Computed values

Q: What does DFT-PBE give for Hf4N5 (space group C2/m)?
A: The crystallographic density Dx is 11.19 g cm⁻³, the decomposition energy (negative if stable) is -32 meV atom⁻¹, the E_coh per atom is 7.41 eV/atom and the DOS at the Fermi level is 0.18 per eV per atom.